We ran GGA-PBEsol on ordered Zr0.5Ti0.5Co in #225 and found that its ΔEf is -0.32 eV atom⁻¹.
We ran HSE on Y3Ru2Zn4 in C2/m and found that its ΔEf is -0.36 eV atom⁻¹.